Simulation summary

Formula & Functional & Formation enthalpy [eV atom⁻¹] & experiment \\
\hline
rhombohedral Ni$_3$C & DFT-r2SCAN & 0.0 & Ni3C (hexagonal, R-3c): formation enthalpy 36 kJ/mol (298 K) \\